First-principles data

Task: estimate the DFT (r2SCAN) result for cubic MnFe7 (Im-3m) (remark: doubtful).
Answer: volume 12 Å^3/atom

Q: What does DFT (LDA) give for tetragonal CuAuSn (I4/mmm) (+1% biaxial strain in the (001) plane)?
A: The volume is 17 Å^3/atom.

Task: estimate the DFT (r2SCAN) result for post-aragonite calcium carbonate (at 6 GPa).
Answer: unit cell dimension a 4.907 Å, b lattice parameter 4.718 Å, unit cell dimension c 4.253 Å, density ρ 3.376 g/cm3, average nearest-neighbor distance ⟨dNN⟩ 1.510 Å and shortest C–X distance (X in the first shell) 1.279 Å
When CaCO3 (trigonal (marble), R-3c) at ambient pressure is measured, the density is 2.71 g/cm³.

Task: estimate the SCAN result for monoclinic AlAsS2 (P2/c).
Answer: D(E) averaged from about 0.2 eV below to about 0.2 eV above EF 0.156 states/eV per atom

Task: estimate the DFT-PBEsol result for trigonal RuIrCo (P3m1) (at 12 GPa).
Answer: unit cell dimension a 2.636 Å, unit cell dimension c 12.26 Å, density ρ 15.86 g/cm3, average nearest-neighbor distance ⟨dNN⟩ 2.522 Å, shortest Ru–X distance (X in the first shell) 2.488 Å and distance from ruthenium to the furthest atom in its first coordination sphere 2.644 Å

Task: estimate the r2SCANh result for trigonal RbLiTiF6 (P312).
Answer: calculated Eg 6.7 eV

Task: estimate the DFT-PBEsol result for Pb2MgSe3 (Immm) (+3% biaxial strain in the (001) plane, other dimensions held).
Answer: hole effective mass (harmonic mean over directions) 0.201 m_0, strain energy per atom 16.83 meV atom⁻¹ and average of the two in-plane principal stresses (tension taken as positive) 3.373 GPa

Q: What does PET-OMat-S (machine-learned potential) give for monoclinic TiNbNiAl5 (P2)?
A: The volume is 15 Å^3/atom.